First-principles data

zirconium sulfide ZrS₂ (P2₁/c, #14), uniaxially strained by +1.5% along [001] | PBEsol | volume 20.0 Å³/atom
HfTiSi2 (Pmc21), -1.5% biaxial strain in the (001) plane | PBE | longest distance from Ti to its first shell of neighbours 2.828 Å | strain normal to the (001) plane 1.368 %
hafnium zirconium tin sulfide HfZrSnS₆ (P3m1, #156) | SevenNet-0 (machine-learned potential) | volume 21.1 Å³/atom
Zr₃GeO₈ (P2/m, #10) | PBE | energy of formation -2.88 eV/atom
sodium copper hafnium selenide NaCuHfSe₃ (Pnma, #62) | PBEsol | longest distance from Se to its first shell of neighbours 2.977 Å
calcium titanium iron oxide Ca₂TiFeO₆ (P4/mmm, #123) | WC | density of states within about 0.2 eV of the Fermi level 0.176 states/eV per atom | spin polarisation near the Fermi level -56.12 % | largest spin moment on one atom 2.660 μB
gallium aluminum arsenide Ga₂AlAs₃ (Imm2, #44), (001) in-plane biaxial strain of +2% | PBEsol+D3(BJ) | volume 22.8 Å³/atom
W3MoO12 (P4/mmm) | LAK | computed band gap 0.67 eV
ordered Al₀.₅In₀.₅Cu (P2/m, #10) | SevenNet-l3i5 (machine-learned potential) (remark: doubtful: it relaxed to a cell whose proportions differ from the given one's by over 8%) | energy of formation 0.04 eV/atom
PtCoNi2Ge2Si2 (Pm) | PBEsol | density of states within about 0.2 eV of the Fermi level 0.294 states/eV per atom
zirconium titanium nitride Zr₂TiN₃ (C2/m, #12) | BLYP | density of states within about 0.4 eV of the Fermi level 0.370 states/eV per atom
LiNO₃ (R3̄c, #167), uniaxially strained by +0.75% along [112̄0] | PBEsol | static permittivity 7.1